At the DFT (r2SCAN) level, Mg$_{2}$STe (Pmc2$_{1}$, orthorhombic) shows a ΔE$_{f}$ of -1.33 eV atom⁻¹.
According to revTPSS, SrAu$_{2}$Ga$_{2}$ (P4/nmm, tetragonal) (remark: doubtful: it includes the strain energy of another functional's geometry) has a ΔE$_{f}$ of -0.56 eV atom⁻¹.
According to DFT (PBEsol), GdAu2Si2 (P4/nmm) has a ΔE$_{f}$ of -0.63 eV atom⁻¹.
According to RPA@r2SCAN, ZrAu$_{2}$Al (Fm$\bar{3}$m, cubic) (remark: doubtful: it includes the strain energy of another functional's geometry) has a ΔE$_{f}$ of -0.55 eV atom⁻¹.
According to rev-vdW-DF2, Sb3AsSe3 (R-3m) has a ΔE$_{f}$ of -0.19 eV atom⁻¹.
According to PET-OMAD-S+D3(BJ) (machine-learned potential), Au2HgGeS4 (I-42m) has a ΔE$_{f}$ of -0.14 eV atom⁻¹.
According to SCAN, ζ′-Au$_{5}$Sn (remark: doubtful: it includes the strain energy of another functional's geometry) has a ΔE$_{f}$ of -0.01 eV atom⁻¹. In the lab, it shows a formation enthalpy of -34.8 kJ/mol (ζ′, hcp).
According to DFT (PBEsol), Ta$_{5}$W$_{4}$Mo (P4/mmm, tetragonal) has a ΔE$_{f}$ of -0.12 eV atom⁻¹.
According to hybrid DFT (HSE06), Pt$_{2}$GeSi$_{2}$ (P6$_{3}$/mmc, hexagonal) has a ΔE$_{f}$ of -0.59 eV atom⁻¹.
At the DFT-LDA level, In$_{2}$C$_{3}$P$_{6}$ (Cmmm, orthorhombic) (remark: doubtful: it includes the strain energy of another functional's geometry) shows a ΔE$_{f}$ of 0.74 eV atom⁻¹.
At the DFT (r2SCAN) level, Ti$_{8}$AsP$_{3}$Sb$_{4}$ (I4/mmm, tetragonal) shows a ΔE$_{f}$ of -0.65 eV atom⁻¹.
According to PET-OMat-S (machine-learned potential), V$_{5}$W$_{3}$Pd$_{4}$ (Imm2, orthorhombic) has a ΔE$_{f}$ of -0.11 eV atom⁻¹.
According to DFT (PBEsol), In4Hf2SiO12 (P1) has a ΔE$_{f}$ of -2.39 eV atom⁻¹.
At the MACE-MPA-0 (machine-learned potential) level, Ca$_{2}$Au$_{4}$Zn$_{3}$Ga (P$\bar{4}$m2, tetragonal) shows a ΔE$_{f}$ of -0.51 eV atom⁻¹.
At the MACE-MPA-0 (machine-learned potential) level, CoTa2Ge2 (C2/m) shows a ΔE$_{f}$ of -0.27 eV atom⁻¹.
According to vdW-DF-C09, MgZnSSe (R3m) (remark: doubtful: it includes the strain energy of another functional's geometry) has a ΔE$_{f}$ of -1.06 eV atom⁻¹.
At the DFT (r2SCAN) level, HfCuSn (P63/mmc) shows a ΔE$_{f}$ of -0.28 eV atom⁻¹.
According to vdW-DF-cx, BaGeF (R$\bar{3}$m, rhombohedral) (remark: doubtful: it includes the strain energy of another functional's geometry) has a ΔE$_{f}$ of -2.27 eV atom⁻¹.
According to MACE-MPA-0 (machine-learned potential), Ru$_{2}$In$_{3}$Pb (Pmma, orthorhombic) has a ΔE$_{f}$ of 0.05 eV atom⁻¹.
According to DFT (PBEsol), LiSnNO (Pmmn, orthorhombic) has a ΔE$_{f}$ of -1.05 eV atom⁻¹.
At the PET-MAD-S 1.6 (machine-learned potential) level, Mg$_{3}$AlSn$_{4}$ (Pmmm, orthorhombic) shows a ΔE$_{f}$ of 0.00 eV atom⁻¹.
At the hybrid DFT (HSE06) level, Ni$_{3}$Ag$_{6}$Sn$_{2}$Bi (P3m1, trigonal) shows a ΔE$_{f}$ of 0.07 eV atom⁻¹.
According to DFT (PBEsol), HfZrSiP (P$\bar{6}$m2, hexagonal) has a ΔE$_{f}$ of -1.02 eV atom⁻¹.
At the SOGGA level, Hf$_{5}$Tl$_{2}$N$_{3}$ (R$\bar{3}$m, rhombohedral) (remark: doubtful: it includes the strain energy of another functional's geometry) shows a ΔE$_{f}$ of -1.26 eV atom⁻¹.
At the PET-OMAD-S (machine-learned potential) level, TaAg3Al2 (P63/mmc) shows a ΔE$_{f}$ of 0.03 eV atom⁻¹.
According to DFT (PBEsol), Co5Cu7 (Cmmm) has a ΔE$_{f}$ of 0.13 eV atom⁻¹.
According to MACE-MPA-0 (machine-learned potential), Sr$_{2}$PdAg (P2$_{1}$/m, monoclinic) has a ΔE$_{f}$ of -0.48 eV atom⁻¹.
At the DFT (PBEsol) level, Rb$_{2}$TeCl$_{4}$Br$_{2}$ (I4/mmm, tetragonal) shows a ΔE$_{f}$ of -1.29 eV atom⁻¹.
According to DFT-LDA, NaAg$_{3}$HfTe$_{4}$ (P$\bar{4}$3m, cubic) has a ΔE$_{f}$ of -0.35 eV atom⁻¹.
According to DFT-LDA, Al$_{2}$AsSb (R3m, rhombohedral) has a ΔE$_{f}$ of -0.31 eV atom⁻¹.
At the PET-MAD-S 1.6 (machine-learned potential) level, Hf$_{2}$RhCu$_{3}$ (P4mm, tetragonal) shows a ΔE$_{f}$ of -0.35 eV atom⁻¹.
At the DFT (r2SCAN) level, Co6Al2BC (R-3m) shows a ΔE$_{f}$ of -0.17 eV atom⁻¹.